Q: What does HISS give for a Sb_Ga center in wurtzite GaN (spin-polarized, total moment 0 μB at charge state +2 and 1 μB at charge state +1) (remark: such barriers missed their lab check, and real ones can be far lower)?
A: The Eb,p (classical, CC diagram, q = +1 before capture) is 1.15 eV.

Task: estimate the HISS result for an As_O center in m-HfO2 (O site with 3 Hf ligands, mean bond length 2.08 Å, net spin moment 1 μB when the charge is +2 and 0 μB when it is +1, metastable geometry at charge +1) (remark: it has rearranged away from the named sites; one charge is never the lowest (negative U); such barriers missed their lab check, and real ones can be far lower).
Answer: ΔEb for electron capture, q = +2 (classical, from potential energy curves along the configuration coordinate) 1.39 eV and nonradiative electron capture barrier in the Marcus approximation, charge state +2 before capture 1.35 eV